LaBi3O4Cl4 in Amm2 by hybrid DFT (HSE06) → calculated band gap 3.66 eV
C22H24N4O10 in P-1 by hybrid DFT (HSE06) → calculated band gap 3.09 eV
LiRaSb in P6_3/mmc by r2SCAN+rVV10 → calculated band gap 1.21 eV
C18H10Cl2N2O4 in P21/c by hybrid DFT (HSE06) → calculated band gap 1.79 eV